First-principles data

Compound	Space group	System	Method	Remark	Result
C4H11NO2Te	Pmn21	-	M11	-	calculated electronic band gap 9.00 eV
Ti6TeS	Amm2	Amm2-ordered, unlike-pair fraction 67%	HISS+SOC	-	calculated electronic band gap 0.00 eV
HfZrPt12In2	I4/mmm	-	DFT (PBEsol)	without LO-TO splitting	highest optical phonon frequency at Γ 203 cm-1
GaAlSTeSe	P1	-	DFT (PBEsol)	-	cell volume per atom 26.0 Å³ per atom
Cr3Ni	Cmmm	-	DFT (PBEsol)	-	B0 271 GPa
Sr2Nb3O8	C2/m	-	DFT (PBEsol)	-	E_form -2.82 eV/atom
YSc4Ir5	P4/mmm	biaxial ε∥ = +2.4%, (001) plane	BEEF-vdW	doubtful: the k-mesh, or the interpolation on it, may be too coarse	E(ε) − E(0) 14.62 meV per atom; direction-averaged in-plane stress σip (positive for tension) 4.419 GPa
Ni5AuIn2	I4/mmm	-	r2SCAN-L	-	density of states within about 0.2 eV of the Fermi energy 0.787 states/eV per atom; maximum spin magnetic moment on a single atom 0.251 μB
FeGeO3	Cmcm	-	CHGNet 0.3.0 (machine-learned potential)	without LO-TO splitting	highest optical phonon frequency at Γ 605 cm-1
MgYRh2Si2	P-3m1	-	DFT-LDA	-	calculated electronic band gap 0.00 eV
TiFe2Sn	P4/mmm	-	DFT (PBEsol)	-	GH 111.5 GPa; modulus of elasticity (Hill average) 282.3 GPa; c11 336.7 GPa; c12 127.7 GPa; c13 138.5 GPa; c33 323.9 GPa
Pb2YNbO6	C2/m	-	HSE06+BSE	-	n_BSE(589 nm) 2.618
KYCoCl6	P312	-	PET-OMat-S (machine-learned potential)	-	GH 7.14 GPa; modulus of elasticity (Hill average) 18.65 GPa; c11 36.52 GPa; c12 15.94 GPa; c13 10.46 GPa; c33 15.15 GPa
C10H8P3O6V	C2	-	r2SCAN+D3(BJ)	-	mean first-shell distance at the P site 1.702 Å
FeCo4Ga3	R-3m	-	r2SCAN meta-GGA	doubtful: it includes the strain energy of another functional's geometry	E_form -0.20 eV/atom
Rb2Sc2As2S	I4/mmm	-	r2SCAN meta-GGA	-	cell volume per atom 29.2 Å³ per atom